PBEsol run on PtZrS4, 2D sheet, uniaxial ΔL/L_0 = +2% along the in-plane direction orthogonal to a shortest lattice vector finished: IP = 6.04 eV
PBE run on AsSbSeTe2, 2D sheet, +3% equibiaxial in-plane strain finished: IP = 5.15 eV
PBEsol+SOC run on PtPdSe2S2, sheet, +1.5% uniaxial strain along a shortest lattice vector, other dimensions held (remark: doubtful) finished: IP = 5.70 eV
PBEsol run on Cd3ICl5, 2D sheet (remark: doubtful) finished: IP = 7.16 eV
HSE06@PBE run on BiSnSbSe4, 2D sheet (remark: doubtful) finished: IP = 5.72 eV
HSE06 run on AuCl, 2D sheet, -1% equibiaxial in-plane strain finished: IP = 6.54 eV
r2SCAN run on Sb2SeTe2, sheet, +2% uniaxial strain along a shortest lattice vector finished: IP = 5.21 eV
HSE06@PBE run on LiBr, 2D sheet finished: IP = 8.15 eV
HSE03 run on ordered In0.5Ga0.5S0.5Se0.5, 2D sheet, uniaxial strain ε_xx = +1%, x ∥ shortest lattice vector (remark: doubtful) finished: IP = 6.39 eV
LDA run on WTeSe, 2D sheet, +2.25% equibiaxial in-plane strain finished: IP = 5.16 eV
WC run on Bi2Se3, 2D sheet finished: IP = 5.62 eV
PBE0@PBE run on InTe, sheet, -1% biaxial strain in its plane finished: IP = 6.16 eV